crystal & symmetry & case & theory & result \\
\hline
Pt$_3$Ni$_4$Cu & I4/mmm & at p = 5 GPa & rVV10 & electronic DOS in a window of about ±0.2 eV centered on the Fermi energy 1.534 states/eV per atom; spin polarization near E$_F$ -54.63 %; largest on-site spin moment 0.660 μB; orbital contribution to the magnetic moment of the most magnetic element 0.027 μB \\
Ti2VPtN & P4/mmm & -1% biaxial strain in the (110) plane & SCAN & electronic DOS in a window of about ±0.2 eV centered on the Fermi energy 0.530 states/eV per atom \\
CoTi$_3$Cu$_4$ & P4mm & +5.4% [110]/[001] shear strain & LDA & electronic DOS in a window of about ±0.2 eV centered on the Fermi energy 1.053 states/eV per atom \\
Hf$_2$MnIn & P4/mmm & - & SCAN & electronic DOS in a window of about ±0.2 eV centered on the Fermi energy 0.318 states/eV per atom; average v$_F$ 3.585 10⁵ m/s \\